Computed values

At the PBEsol on HSE06 geometries level, a nearest-neighbor Ga_{Si}–C_{i} pair in Si (charge 0, spin 1/2, about C2v symmetry, nucleus: Si with 1 Ga at 2.32 Å and 3 Si at 2.33 to 2.34 Å, 3.51 Å from the atom with the most spin, mean of 2 alike) shows a site spin magnetisation (Voronoi-cell integration) of 0.032 electrons.